crystal  symmetry  case  functional  remark  result
hydroxyl-covered monoclinic ZrO2(001) with a bridging OH density of 7.5 × 10¹⁴ cm⁻²  -  surface Zr atom (bonded to 6 O; 1.2 Å below the surface's top heavy atom; one of 4 alike)  r2SCAN on r2SCAN+rVV10 geometries  -  Zr Bader charge (ground state) 2.62 e; Zr Bader charge (core-hole state, incl. hole charge) 2.68 e
NiAl  Pm-3m  Fe migration by the vacancy mechanism, on Ni's site, paired with a vacancy of Ni  r²SCAN  not checked against measurements  binding energy of the solute–vacancy pair (positive values mean binding) 0.03 eV